compound  space group  system  functional  remark  lattice thermal conductivity at 300 K (free paths limited by boundaries to 20 nm) [W/(m K)]  lattice thermal conductivity at 300 K (free paths limited by boundaries to 100 nm) [W/(m K)]  lattice thermal conductivity at 300 K (free paths limited by boundaries to 1000 nm) [W/(m K)]
zinc blende indium(III) phosphide  F-43m  iodine at the phosphorus position (IP), defect charge +2, concentration 1e20 cm⁻³, carrier-phonon scattering not included  PBEsol (partly with r2SCAN force constants) + T-matrix and Boltzmann transport  the same calculation in r2SCAN missed its lab check on dopants that give free carriers; the defect's scattering is probably a little low  3.21  5.90  9.65